rhombohedral RaPH [R3m] by r2SCAN+rVV10 → electron DOS mass mde 1.2 m_e, NC (300 K) 3.2e+19 cm^-3, energy separation between the two lowest conduction bands 3.00 eV, hole effective mass mp* 0.58 m_e, hole density-of-states effective mass 1.1 m_e, effective density of states in the valence band at room temperature 2.7e+19 cm^-3
tetragonal Ba2SrPd4Bi3 [P-4m2] by r2SCAN+rVV10 → unsigned quadrupole coupling constant (QCC) of Sr 69.0 MHz, max. NQR freq. (Sr) 11.5 MHz
hexagonal Al2(SeO3)3 [P63/m] by r2SCAN → hole effective mass in the ab plane 8.1 m_e, m*h,∥c 19 m_e
monoclinic Ca2P6O17 [P21] by r2SCAN shifted to the HSE06 gap → static refractive index n(0) 1.51, electronic part of the relative permittivity (εel) 2.28, RI at 589 nm 1.52, birefringence in the long-wavelength limit 0.029, birefringence at a wavelength of 589 nm 0.030, Abbe value 80; vs measured: Ca2P6O17 (phase not stated): refractive index = 1.513 (at 589 nm, greatest principal value)
orthorhombic Pd4CuSb [Cmmm] by r2SCAN → reflectivity (450 nm) 48 %, reflectivity (550 nm) 57 %, reflectivity (633 nm) 62 %, reflectivity (650 nm) 62 %
tetragonal YNi2GeP [I4mm] by r2SCAN → formation enthalpy -0.92 eV/atom
triclinic C14H18Cl2N2O2 [P-1] by r2SCAN+rVV10 → dNN(H–N) 1.04 Å, dNN(C–H) 1.08 Å, dNN(C–O) 1.35 Å, smallest carbon–carbon separation d_min 1.38 Å, dNN(H–Cl) 2.08 Å
O′3-type Na3Co2SbO6 by r2SCAN+U → bulk modulus B0 113 GPa
tetragonal SrY2In3 [P4/mmm] by r2SCAN → mean Bader atomic volume of strontium 21.4 Å^3, mean Bader atomic volume of yttrium 18.7 Å^3, mean Bader atomic volume of indium 37.6 Å^3
orthorhombic In5Bi3 [Cmmm] by r2SCAN+rVV10 → optical dielectric constant (real part, 633 nm) -31, imaginary part of the dielectric function at 633 nm 25
monoclinic Na5PuO4 [C2/m] by r2SCAN shifted to the HSE06 gap → static refractive index n(0) 2.59, electronic part of the relative permittivity (εel) 6.73, RI at 589 nm 1.28, birefringence in the long-wavelength limit 1.030, birefringence at a wavelength of 589 nm 0.701, direct absorption onset at α = 1 μm⁻¹ 0.71 eV
Mg2Al3CrS8 [R-3m] by r2SCAN shifted to the HSE06 gap → static refractive index n(0) 2.34, electronic part of the relative permittivity (εel) 5.47, RI at 589 nm 2.44, birefringence in the long-wavelength limit 0.062, birefringence at a wavelength of 589 nm 0.085, Abbe value 17
In2GaTe4 [I-42m] by r2SCAN+rVV10 → unsigned quadrupole coupling constant (QCC) of Ga 21.3 MHz, max. NQR freq. (Ga) 10.6 MHz, EFG tensor eigenvalue Vzz for Te -26.6 ×10²¹ V/m², asymmetry parameter η of the Te EFG tensor 0.40
orthorhombic Mg5HfIn6 [Immm] by r2SCAN → EFG tensor eigenvalue Vzz for Hf 3.34 ×10²¹ V/m², asymmetry parameter η of the Hf EFG tensor 1, unsigned quadrupole coupling constant (QCC) of Hf 272 MHz, max. NQR freq. (Hf) 52.0 MHz
orthorhombic Sr2ZnSbP [Cmc21] by r2SCAN+rVV10 shifted to the HSE06 gap → static refractive index n(0) 2.93, electronic part of the relative permittivity (εel) 8.58, RI at 589 nm 3.71, birefringence in the long-wavelength limit 0.242, birefringence at a wavelength of 589 nm 0.486, direct absorption onset at α = 1 μm⁻¹ 1.96 eV
tetragonal Zr3Al [I4/mmm] by r2SCAN → formation enthalpy -0.28 eV/atom